Calculated properties

r²SCAN gives the (100) surface of WP2 [Cmc21] (7.9 Å film) a work function of 4.74 eV. PBEsol+DMFT predicts that neutral V_{C} (site 1 of 2) in MoCrC2 [P-3m1, No. 164] (32-atom simulation cell) has a largest lasting moment of a d shell in the paramagnet of 0.319 μB and a largest instantaneous moment of a d shell of 1.946 μB.